{"compound": "ordered Rb0.5K0.5PtO2", "space_group": "Amm2", "method": "DFT (r2SCAN)", "NN Pt–O separation [angstrom]": 1.95, "NN K–O separation [angstrom]": 2.74, "NN Rb–O separation [angstrom]": 2.78}
{"compound": "Tutton's salt Cs2Fe(SO4)2·6H2O", "method": "r2SCAN+U", "NN H–O separation [angstrom]": 0.98, "NN S–O separation [angstrom]": 1.48, "NN Fe–O separation [angstrom]": 2.08, "NN Cs–O separation [angstrom]": 3.06}
{"compound": "LaAu3Al3", "space_group": "Pmmn", "method": "DFT (r2SCAN)", "NN Au–Al separation [angstrom]": 2.55, "NN La–Au separation [angstrom]": 3.20}
{"compound": "Ir4Pt", "space_group": "I4/m", "method": "DFT (r2SCAN)", "distance between nearest iridium atoms [angstrom]": 2.69, "NN Ir–Pt separation [angstrom]": 2.74}
{"compound": "Hf2Ni2Al", "space_group": "Cmmm", "method": "DFT (r2SCAN)", "NN Ni–Al separation [angstrom]": 2.45, "NN Hf–Ni separation [angstrom]": 2.62}
{"compound": "PtPo", "space_group": "R-3m", "method": "r2SCAN+rVV10", "NN Pt–Po separation [angstrom]": 2.70}
{"compound": "KBaScF6 (potassium barium scandium fluoride)", "space_group": "P-31c", "method": "DFT (r2SCAN)", "NN Sc–F separation [angstrom]": 2.03, "NN K–F separation [angstrom]": 2.60, "NN Ba–F separation [angstrom]": 2.62}
{"compound": "La2Te4SO14", "space_group": "P-1", "method": "DFT (r2SCAN)", "NN S–O separation [angstrom]": 1.47, "NN Te–O separation [angstrom]": 1.84, "NN La–O separation [angstrom]": 2.30}
{"compound": "Rb2Y2ZrS6 (rubidium yttrium zirconium sulfide)", "space_group": "C2/m", "method": "r2SCAN+rVV10", "NN Zr–S separation [angstrom]": 2.59, "NN Y–S separation [angstrom]": 2.73, "NN Rb–S separation [angstrom]": 3.29}
{"compound": "HgZr2I4 (mercury zirconium iodide)", "space_group": "C2/m", "method": "r2SCAN+rVV10", "NN Zr–I separation [angstrom]": 2.92, "NN Hg–I separation [angstrom]": 3.73}
{"compound": "CsNaPo", "space_group": "P4/nmm", "method": "r2SCAN+rVV10", "NN Na–Po separation [angstrom]": 3.22, "NN Cs–Po separation [angstrom]": 3.94}
{"compound": "ordered Rb0.5Na0.5HgSb", "space_group": "P-3m1", "method": "r2SCAN+rVV10", "NN Hg–Sb separation [angstrom]": 2.81, "NN Na–Hg separation [angstrom]": 3.25, "NN Rb–Sb separation [angstrom]": 3.76}
{"compound": "BaW2O6(TeO3)", "space_group": "Pnma", "method": "DFT (r2SCAN)", "NN W–O separation [angstrom]": 1.75, "NN Te–O separation [angstrom]": 1.89, "NN Ba–O separation [angstrom]": 2.68}
{"compound": "BaBi7Ti6O24 (barium bismuth titanium oxide)", "space_group": "P1", "method": "DFT (r2SCAN)", "NN Ti–O separation [angstrom]": 1.74, "NN Bi–O separation [angstrom]": 2.18, "NN Ba–O separation [angstrom]": 2.70}
{"compound": "K2Pd3PaS6 (potassium palladium protactinium sulfide)", "space_group": "Fmmm", "method": "DFT (r2SCAN)", "NN Pd–S separation [angstrom]": 2.37, "NN Pa–S separation [angstrom]": 2.69, "NN K–S separation [angstrom]": 3.19}
{"compound": "VCoNiZn intermetallic", "space_group": "F-43m", "method": "DFT (r2SCAN)", "NN Co–Zn separation [angstrom]": 2.48, "NN V–Ni separation [angstrom]": 2.48}
{"compound": "C5H4N2O5Pb", "space_group": "P21/c", "method": "r2SCAN+rVV10", "NN O–H separation [angstrom]": 0.98, "NN N–H separation [angstrom]": 1.04, "NN C–H separation [angstrom]": 1.08, "NN C–O separation [angstrom]": 1.26, "NN C–N separation [angstrom]": 1.32, "NN Pb–O separation [angstrom]": 2.48}
{"compound": "K4Ce3HfSe8 (potassium cerium hafnium selenide)", "space_group": "R-3m", "method": "r2SCAN+rVV10", "NN Hf–Se separation [angstrom]": 2.75, "NN Ce–Se separation [angstrom]": 2.97, "NN K–Se separation [angstrom]": 3.23}
{"compound": "NaErP4O12", "space_group": "P21/c", "method": "DFT (r2SCAN)", "NN P–O separation [angstrom]": 1.48, "NN Er–O separation [angstrom]": 2.27, "NN Na–O separation [angstrom]": 2.35}
{"compound": "Rb3TaH8 (rubidium tantalum hydride)", "space_group": "C2/c", "method": "DFT (r2SCAN)", "NN Ta–H separation [angstrom]": 1.83, "NN Rb–H separation [angstrom]": 2.77}
{"compound": "Sc4SiTe3", "space_group": "I4/mmm", "method": "DFT (r2SCAN)", "NN Sc–Si separation [angstrom]": 2.62, "NN Sc–Te separation [angstrom]": 2.88}
{"compound": "Ni3Zn2 intermetallic", "space_group": "Fdd2", "method": "DFT (r2SCAN)", "NN Ni–Zn separation [angstrom]": 2.41}
{"compound": "PbAlTeO6", "space_group": "P-31c", "method": "DFT (r2SCAN)", "NN Al–O separation [angstrom]": 1.91, "NN Te–O separation [angstrom]": 1.93, "NN Pb–O separation [angstrom]": 2.38}
{"compound": "Sr2Mg4Ag3Zn intermetallic", "space_group": "P-4m2", "method": "DFT (r2SCAN)", "NN Mg–Ag separation [angstrom]": 2.71, "NN Mg–Zn separation [angstrom]": 2.71, "NN Sr–Ag separation [angstrom]": 3.53}